First-principles data

Mg2Ga2O5 in P63/mmc, at the lattice parameters of Mg2In2O5 by SCAN -> reflectivity R(λ = 589 nm) 14.57 %, refractive index at a wavelength of 589 nm 2.220, imaginary part of the refractive index at 589 nm 0.160, refractive index at a wavelength of 193 nm 2.090, imaginary part of the refractive index at 193 nm 0.639
Co5AgAl6 in Cmmm by r²SCAN -> reflectivity R(λ = 589 nm) 41.98 %, refractive index at a wavelength of 589 nm 2.600, imaginary part of the refractive index at 589 nm 2.228, refractive index at a wavelength of 193 nm 2.049, imaginary part of the refractive index at 193 nm 2.508
ilmenite-type calcium stannate, shear strain of +2.25% between the [1-100] and [11-20] directions by HSE06+BSE -> reflectivity R(λ = 589 nm) 11.45 %, refractive index at a wavelength of 589 nm 2.023
ZnCu3O4 in Pm-3n by GGA-PBEsol -> reflectivity R(λ = 589 nm) 26.30 %, refractive index at a wavelength of 589 nm 1.996, imaginary part of the refractive index at 589 nm 1.363, refractive index at a wavelength of 193 nm 1.500, imaginary part of the refractive index at 193 nm 1.189
Ta2Zn in Fmmm by OFR2 -> reflectivity R(λ = 589 nm) 52.91 %, refractive index at a wavelength of 589 nm 3.024, imaginary part of the refractive index at 589 nm 3.081, refractive index at a wavelength of 193 nm 1.501, imaginary part of the refractive index at 193 nm 2.569
Sr2MgAg4Ga3 in P-4m2 by MS0 -> reflectivity R(λ = 589 nm) 71.35 %, refractive index at a wavelength of 589 nm 1.402, imaginary part of the refractive index at 589 nm 3.715, refractive index at a wavelength of 193 nm 0.933, imaginary part of the refractive index at 193 nm 1.600
SbNO2F6 in Cmmm by r2SCAN+D3(BJ) -> reflectivity R(λ = 589 nm) 4.736 %, refractive index at a wavelength of 589 nm 1.556, imaginary part of the refractive index at 589 nm 0.000, refractive index at a wavelength of 193 nm 1.825, imaginary part of the refractive index at 193 nm 0.061
simple cubic barium bismuthate, external pressure of 16 GPa by GGA-PBEsol -> reflectivity R(λ = 589 nm) 0.357 %, refractive index at a wavelength of 589 nm 1.085, imaginary part of the refractive index at 589 nm 0.092, refractive index at a wavelength of 193 nm 2.317, imaginary part of the refractive index at 193 nm 0.928
ScRhIn5 in P4/mmm by WC -> reflectivity R(λ = 589 nm) 58.77 %, refractive index at a wavelength of 589 nm 3.390, imaginary part of the refractive index at 589 nm 3.690, refractive index at a wavelength of 193 nm 0.752, imaginary part of the refractive index at 193 nm 2.222
Ir3Pb7 in Im-3m by r²SCAN -> reflectivity R(λ = 589 nm) 55.10 %, refractive index at a wavelength of 589 nm 4.018, imaginary part of the refractive index at 589 nm 3.259, refractive index at a wavelength of 193 nm 0.913, imaginary part of the refractive index at 193 nm 2.376
BaSr3O8 in Pmm2, shear strain of +2.25% between the [001] and [100] directions by HSE -> reflectivity R(λ = 589 nm) 6.033 %, refractive index at a wavelength of 589 nm 1.651, imaginary part of the refractive index at 589 nm 0.000, refractive index at a wavelength of 193 nm 1.806, imaginary part of the refractive index at 193 nm 0.165
SnMoSe4 in Cm, external pressure of 4 GPa by rev-vdW-DF2 -> reflectivity R(λ = 589 nm) 46.69 %, refractive index at a wavelength of 589 nm 2.896, imaginary part of the refractive index at 589 nm 2.559, refractive index at a wavelength of 193 nm 1.258, imaginary part of the refractive index at 193 nm 2.273